Calculated properties

Crystal	Symmetry	Theory	Result
CsNaNpBr5	C2/c	r2SCAN+U	site moments (Np) 3.78 μB
Hf4C2Bi	R-3m	r2SCAN	volume 17.5 Å³ per atom
Dy5Tl3	I4/mcm	r2SCAN	interband ε2 (3 eV) 9.3; interband ε2 (5 eV) 8.6
LaMnF7	P21/c	r2SCAN+U	electrons per atom (filled shells, F 2p) 5.5; band centre from the valence band top (filled shells, F 2p) -1.59 eV
KSc(SeO3)2	Pnma	r2SCAN	field gradient Vzz (K) 1.85 ×10²¹ V/m²; field gradient's asymmetry (K) 0.05; quadrupole coupling size (K) 2.70 MHz; highest NQR line (K) 1.35 MHz; field gradient Vzz (Sc) 0.77 ×10²¹ V/m²; field gradient's asymmetry (Sc) 0.80
AsTe2	P21	r2SCAN+rVV10 shifted to the HSE06 gap	calculated onset above band gap 0.11 eV; onset of direct absorption at 10 per μm 1.53 eV; direct absorption at 589 nm 37 per μm; efficiency of an ideal solar cell 0.5 μm thick by direct absorption 10.4 %
Gd6CoCl10	P-1	r2SCAN+rVV10	field gradient Vzz (Co) 11.0 ×10²¹ V/m²; field gradient's asymmetry (Co) 0.04; quadrupole coupling size (Co) 112 MHz; highest NQR line (Co) 24.0 MHz
CsAg2BiS3	P21/c	r2SCAN+rVV10 shifted to the HSE06 gap	refractive index at long wavelengths 2.78; electronic permittivity 7.75; refractive index at 589 nm 3.20; birefringence at long wavelengths 0.121; birefringence at 589 nm 0.250; onset of direct absorption at 1 per μm 2.27 eV